First-principles data

According to r2SCAN, orthorhombic praseodymium iridium silicide Pr2Ir3Si5 [No. 72] has an electrical resistivity at 300 K of 92 micro-ohm cm.
At the PBEsol level, orthorhombic vanadium boride V5B6 [No. 65] shows an electrical resistivity at 300 K of 11 micro-ohm cm.
At the r2SCAN level, hexagonal lithium copper arsenide Li2CuAs [No. 194] shows an electrical resistivity at 300 K of 39 micro-ohm cm.
At the r2SCAN level, monoclinic Li2Cu5Zn5 intermetallic [No. 12] shows an electrical resistivity at 300 K of 6 micro-ohm cm.
According to r2SCAN, ScRhH3 [Cmcm] has an electrical resistivity at 300 K of 8 micro-ohm cm.
According to r2SCAN, zirconium tin carbide MAX phase has an electrical resistivity at 300 K of 17 micro-ohm cm.
At the r2SCAN level, hexagonal LaRhSn intermetallic [No. 189] shows an electrical resistivity at 300 K of 116 micro-ohm cm.
According to r2SCAN, cubic AuBi2 intermetallic [No. 205] has an electrical resistivity at 300 K of 30 micro-ohm cm.
At the r2SCAN level, cubic holmium iridium germanide Ho4Ir7Ge6 [No. 229] shows an electrical resistivity at 300 K of 42 micro-ohm cm.
According to r2SCAN, tetragonal thulium copper germanide TmCu2Ge2 [No. 139] has an electrical resistivity at 300 K of 14 micro-ohm cm.
At the r2SCAN level, Li2CuGa [F-43m] shows an electrical resistivity at 300 K of 7 micro-ohm cm.
At the r2SCAN level, HoPtAl [Pnma] shows an electrical resistivity at 300 K of 31 micro-ohm cm.
At the PBEsol level, Tm3Os [Pnma] shows an electrical resistivity at 300 K of 101 micro-ohm cm.
According to r2SCAN, orthorhombic HfPd5 intermetallic [No. 65] has an electrical resistivity at 300 K of 6 micro-ohm cm.
At the r2SCAN level, tetragonal yttrium ruthenium gallium silicide Y2RuGa4Si2 [No. 139] shows an electrical resistivity at 300 K of 42 micro-ohm cm.
At the r2SCAN level, trigonal Y2MgAg3 intermetallic [No. 164] shows an electrical resistivity at 300 K of 56 micro-ohm cm.